formula  space group  case  theory  calculated smallest direct gap [eV]
HgGeSe  Pmn2₁, No. 31  (100) slab, film thickness 9.7 Å  HSE06 hybrid DFT  1.120